[LDA] PtNiGeSi in Pm, No. 6: unit-cell parameter a = 5.411 angstrom, b lattice parameter = 3.460 angstrom, lattice parameter c = 5.835 angstrom, ρ_calc = 10.78 g/cm³, ⟨d_NN⟩ = 2.334 angstrom, β (conventional cell) = 90.47 degrees